First-principles data

Calculations on TaNbC2 in P4/mmm, #123 with r²SCAN+D3(BJ) yield an elastic modulus C13 of 112.0 GPa, an elastic modulus C33 of 792.0 GPa and an elastic modulus C44 of 200.7 GPa.
Calculations on MnNi3Al4 in P4/mmm with DFT-PBEsol yield an elastic modulus C13 of 139.0 GPa, an elastic modulus C33 of 192.3 GPa, an elastic modulus C44 of 133.1 GPa, a maximum spin magnetic moment on a single atom of 2.035 Bohr magnetons and a Poisson's ratio (Hill) of 0.281.